First-principles data

When the reaction AlI4* → AlI3* + I* on Al/Cu-terminated η2-CuAl(001) (axes b < c < a) is calculated with rev-vdW-DF2, the breaking Al-I bond distance at the TS is 3.58 angstrom, the transition-state imaginary-mode wavenumber with immobile slab atoms, sign dropped is 17 cm⁻¹, the net charge on the adsorbate at the saddle point (Bader partitioning) is -1.27 e and the ΔZPE‡ (forward) is 0.00 eV.